Within r2SCAN meta-GGA, AuGa₂LaNi (P4/nmm) is found to have a Ni quadrupolar coupling magnitude of 5.10 MHz and a highest Ni NQR frequency of 2.55 MHz.
Within r2SCAN+U, BaCaF₇Fe (P2₁/c) is found to have a Ca quadrupolar coupling magnitude of 2.48 MHz, a highest Ca NQR frequency of 0.520 MHz, an EFG tensor eigenvalue V_zz for Fe of -2.70 ×10²¹ V/m² and a Fe-site field-gradient asymmetry parameter of 0.96.
Within r2SCAN meta-GGA, Ca₄InPd (C2/c) is found to have an In quadrupolar coupling magnitude of 127 MHz and a highest In NQR frequency of 20.1 MHz.
LiBaPmSe3 (P21/m) was studied in r2SCAN+rVV10, where its Ba quadrupolar coupling magnitude equals 16.4 MHz and its highest Ba NQR frequency equals 8.64 MHz.
Within r2SCAN meta-GGA, La3Ni2In3 (P-62m) is found to have a Ni quadrupolar coupling magnitude of 26.1 MHz, a highest Ni NQR frequency of 13.0 MHz, an EFG tensor eigenvalue V_zz for In of -10.3 ×10²¹ V/m², an In-site field-gradient asymmetry parameter of 0.46, an In quadrupolar coupling magnitude of 191 MHz and a highest In NQR frequency of 31.3 MHz.
Y2Rh3Ge (R-3m) was studied in r2SCAN meta-GGA, where its Ge quadrupolar coupling magnitude equals 31.1 MHz and its highest Ge NQR frequency equals 5.19 MHz.
CsSrUCl6 (P-31c) was studied in r2SCAN+U, where its Sr quadrupolar coupling magnitude equals 10.2 MHz, its highest Sr NQR frequency equals 1.70 MHz, its EFG tensor eigenvalue V_zz for Cl equals -2.49 ×10²¹ V/m², its Cl-site field-gradient asymmetry parameter equals 0.93, its Cl quadrupolar coupling magnitude equals 4.91 MHz and its highest Cl NQR frequency equals 2.79 MHz.
Within r2SCAN meta-GGA, BaBrHO (Pnma) is found to have an O quadrupolar coupling magnitude of 8.41 MHz, a highest O NQR frequency of 2.52 MHz, an EFG tensor eigenvalue V_zz for H of 4.59 ×10²¹ V/m², a H-site field-gradient asymmetry parameter of 0.00, a H quadrupolar coupling magnitude of 0.317 MHz and a highest H NQR frequency of 0.238 MHz.
AsPS₂Zr₂ (Imm2) was studied in r2SCAN meta-GGA, where its As quadrupolar coupling magnitude equals 138 MHz, its highest As NQR frequency equals 72.8 MHz, its EFG tensor eigenvalue V_zz for P equals 8.56 ×10²¹ V/m², its P-site field-gradient asymmetry parameter equals 0.31, its EFG tensor eigenvalue V_zz for S equals -1.30 ×10²¹ V/m² and its S-site field-gradient asymmetry parameter equals 0.54.
Within r2SCAN meta-GGA, AlMg₂Zn₃ (R3̄m) is found to have a Zn quadrupolar coupling magnitude of 2.75 MHz, a highest Zn NQR frequency of 0.810 MHz, an EFG tensor eigenvalue V_zz for Al of -0.29 ×10²¹ V/m², an Al-site field-gradient asymmetry parameter of 0.00, an Al quadrupolar coupling magnitude of 1.03 MHz and a highest Al NQR frequency of 0.310 MHz.
Within r2SCAN meta-GGA, GdCuIn (P-62m) is found to have an In quadrupolar coupling magnitude of 127 MHz and a highest In NQR frequency of 21.1 MHz.
Within r2SCAN meta-GGA, HfNTi₂Zn (P4/mmm) is found to have a Ti quadrupolar coupling magnitude of 56.0 MHz, a highest Ti NQR frequency of 12.0 MHz, an EFG tensor eigenvalue V_zz for Zn of 1.30 ×10²¹ V/m², a Zn-site field-gradient asymmetry parameter of 0.00, a Zn quadrupolar coupling magnitude of 3.83 MHz and a highest Zn NQR frequency of 1.15 MHz.
Within r2SCAN meta-GGA, MgNiPdZn (I4̄m2) is found to have a Ni quadrupolar coupling magnitude of 9.42 MHz, a highest Ni NQR frequency of 4.71 MHz, an EFG tensor eigenvalue V_zz for Pd of 4.49 ×10²¹ V/m², a Pd-site field-gradient asymmetry parameter of 0.00, a Pd quadrupolar coupling magnitude of 71.6 MHz and a highest Pd NQR frequency of 21.5 MHz.
BiInTaO6 (P42nm) was studied in r2SCAN meta-GGA, where its In quadrupolar coupling magnitude equals 135 MHz, its highest In NQR frequency equals 22.5 MHz, its EFG tensor eigenvalue V_zz for Ta equals -13.4 ×10²¹ V/m², its Ta-site field-gradient asymmetry parameter equals 1, its Ta quadrupolar coupling magnitude equals 1028 MHz and its highest Ta NQR frequency equals 197 MHz.
BrCl₂K₃ (P3̄m1) was studied in r2SCAN+rVV10, where its Cl quadrupolar coupling magnitude equals 0.602 MHz and its highest Cl NQR frequency equals 0.301 MHz.
Within r2SCAN meta-GGA, C₂SSnY₄ (P6̄m2) is found to have a S quadrupolar coupling magnitude of 3.07 MHz and a highest S NQR frequency of 1.54 MHz.
CaIr₂Sr (Amm2) was studied in r2SCAN meta-GGA, where its Ca quadrupolar coupling magnitude equals 2.15 MHz and its highest Ca NQR frequency equals 0.453 MHz.
CaSbAs (Cmcm) was studied in r2SCAN+rVV10, where its Sb quadrupolar coupling magnitude equals 498 MHz, its highest Sb NQR frequency equals 149 MHz, its EFG tensor eigenvalue V_zz for As equals 22.5 ×10²¹ V/m², its As-site field-gradient asymmetry parameter equals 0.92, its As quadrupolar coupling magnitude equals 169 MHz and its highest As NQR frequency equals 95.7 MHz.
ScCuIn2 (Cmcm) was studied in r2SCAN meta-GGA, where its Cu quadrupolar coupling magnitude equals 10.1 MHz, its highest Cu NQR frequency equals 5.45 MHz, its EFG tensor eigenvalue V_zz for In equals 7.70 ×10²¹ V/m², its In-site field-gradient asymmetry parameter equals 0.09, its In quadrupolar coupling magnitude equals 144 MHz and its highest In NQR frequency equals 23.9 MHz.
C₃Ru₂Sc₂ (C2/m) was studied in r2SCAN meta-GGA, where its Ru quadrupolar coupling magnitude equals 63.8 MHz and its highest Ru NQR frequency equals 17.2 MHz.
CuNaPuTe₃ (Cmcm) was studied in r2SCAN+rVV10, where its Cu quadrupolar coupling magnitude equals 1.64 MHz and its highest Cu NQR frequency equals 0.837 MHz.
Ag₂GeK₂S₄ (Fddd) was studied in r2SCAN meta-GGA, where its S quadrupolar coupling magnitude equals 21.6 MHz and its highest S NQR frequency equals 11.8 MHz.
MgRuSi (P4/nmm) was studied in r2SCAN meta-GGA, where its Ru quadrupolar coupling magnitude equals 96.8 MHz, its highest Ru NQR frequency equals 29.0 MHz, its EFG tensor eigenvalue V_zz for Si equals 0.22 ×10²¹ V/m² and its Si-site field-gradient asymmetry parameter equals 0.00.
Within r2SCAN meta-GGA, CaNa₂O₆Pd₂ (C2/m) is found to have a Ca quadrupolar coupling magnitude of 3.57 MHz and a highest Ca NQR frequency of 0.765 MHz.